Relaxed structures from a DFT study of F on O's site next to interstitial F in ZrO2 (P21/c); on the O site with 3 Zr at a mean 2.09 Å

They can include metastable forms, forms that only their symmetry keeps from distorting, and reference structures, such as a clean host or a free molecule. Many lattices were held, and may come from another functional. Learned potentials proposed many of the starting structures, and made any amorphous part.

A supercell with the defect (2 F, 95 O and 48 Zr atoms, charge -1, net moment 1 μB), relaxed in HSE06:
145
Lattice="-4.2917 -10.4497 -5.2508 4.2917 -10.4497 5.2508 -11.1685 5.2249 5.2802" pbc="T T T"
Zr -3.384 -10.223 -3.714
O -4.968 -9.109 -2.734
O -4.506 -11.803 -2.491
O -4.498 -6.561 -2.496
O -2.615 -14.778 -1.828
O -7.837 -9.698 -1.83
O -2.628 -9.549 -1.832
O -2.603 -4.327 -1.827
Zr -6.073 -10.682 -1.525
Zr -6.127 -5.466 -1.452
Zr -8.967 -8.101 -1.152
Zr -3.812 -13.28 -1.091
Zr -3.82 -8.046 -1.104
O -7.11 -7.245 -1.043
O -2.104 -17.384 -0.786
O -7.245 -12.206 -0.796
O -2.113 -12.163 -0.774
O -2.086 -6.951 -0.797
O -12.399 -6.912 -0.754
O -0.234 -19.619 -0.109
O -5.383 -14.406 -0.124
O -0.219 -14.392 -0.127
O -10.537 -9.214 -0.113
O -5.378 -9.193 -0.101
O -0.219 -9.178 -0.12
O -0.212 -3.956 -0.122
O -10.567 -3.937 -0.134
O -5.333 -3.927 -0.118
O -4.934 -11.719 0.136
O -9.974 -6.587 0.074
O -4.851 -6.54 0.12
F -7.111 -5.539 0.593
O -8.171 -8.799 0.722
O -3.064 -13.937 0.811
O -3.038 -8.745 0.794
O -13.359 -3.501 0.821
O -3.039 -3.524 0.809
O -8.331 -3.326 0.869
Zr -6.499 -7.648 1.004
Zr -1.354 -18.045 1.129
Zr -6.494 -12.843 1.114
Zr -1.338 -12.84 1.116
Zr -11.605 -7.568 1.121
Zr -1.336 -7.615 1.093
Zr -11.632 -2.4 1.127
Zr -6.531 -2.399 1.116
Zr -1.335 -2.402 1.105
Zr -4.248 -15.451 1.525
Zr 0.898 -15.46 1.545
Zr -9.404 -10.223 1.53
Zr -4.243 -10.225 1.535
Zr 0.907 -10.23 1.535
Zr -9.404 -5.043 1.519
Zr -4.281 -5.005 1.524
Zr 0.921 -4.994 1.519
Zr -4.25 0.197 1.517
O -2.518 -16.509 1.813
O -7.696 -11.353 1.849
O -2.532 -11.339 1.846
O -2.557 -6.132 1.838
O -2.522 -0.9 1.815
O -7.665 -0.837 1.828
O -12.879 -6.127 1.88
F -8.048 -6.757 2.262
O -5.819 -14.33 2.502
O -0.66 -14.331 2.517
O -10.949 -9.106 2.518
O -5.806 -9.081 2.488
O -0.654 -9.105 2.503
O -10.97 -3.88 2.54
O -5.844 -3.881 2.532
O -0.655 -3.892 2.504
O -5.819 1.346 2.493
O -5.348 -17.019 2.72
O -0.208 -6.567 2.742
O -5.49 -6.535 2.727
O -10.511 -11.788 2.778
O -5.366 -11.781 2.764
O -0.205 -11.789 2.762
O -10.555 -6.575 2.8
O -5.372 -1.36 2.758
O -10.493 -1.347 2.765
O -8.626 -14.772 3.444
O -8.617 -9.518 3.418
O -3.494 -9.549 3.436
O 1.67 -9.543 3.437
O -8.613 -4.385 3.436
O -3.506 -4.343 3.42
O -8.626 0.906 3.44
O -3.517 -14.804 3.453
Zr -6.895 -15.895 3.746
Zr -6.933 -10.663 3.739
Zr -1.772 -10.67 3.737
Zr -1.778 -5.444 3.714
Zr -12.063 -0.231 3.75
Zr -6.924 -0.227 3.743
Zr -12.067 -10.661 3.758
Zr -12.085 -5.445 3.753
Zr -6.926 -5.434 3.84
Zr -4.702 -8.048 4.146
Zr -9.831 -13.28 4.189
Zr -4.691 -13.27 4.181
Zr 0.479 -13.29 4.155
Zr -9.812 -8.044 4.189
Zr 0.477 -8.048 4.156
Zr -9.818 -2.864 4.152
Zr -4.681 -2.836 4.16
Zr -9.811 2.394 4.196
O -2.954 -12.181 4.449
O 2.19 -12.166 4.478
O -8.132 -12.148 4.483
O -2.992 -6.928 4.457
O -8.106 -1.738 4.465
O -8.167 -6.859 4.651
O -6.254 -9.155 5.133
O -1.097 -9.171 5.122
O -6.245 -3.972 5.169
O -10.948 -11.711 5.409
O -5.812 -11.682 5.382
O -0.644 -11.714 5.379
O -10.952 -6.492 5.425
O -5.777 -6.496 5.412
O -0.649 -6.488 5.359
O -10.925 -1.27 5.396
O -5.784 -1.294 5.399
O -10.94 3.958 5.411
O -3.928 -8.716 6.041
O -9.058 -8.757 6.08
O 1.219 -8.709 6.075
O -9.048 -3.53 6.061
O -3.915 -3.515 6.058
O -9.049 1.727 6.075
Zr -2.207 -7.612 6.343
Zr -7.364 -7.611 6.419
Zr -7.356 -2.39 6.384
Zr -5.106 -10.217 6.788
Zr -5.094 -5.001 6.825
O -8.548 -11.358 7.121
O -3.397 -6.127 7.111
O -8.547 -0.9 7.11
O -8.566 -6.133 7.18
O -6.662 -9.116 7.789
O -6.672 -3.877 7.79
O -6.215 -6.565 8.045
Zr -7.787 -5.445 9.033
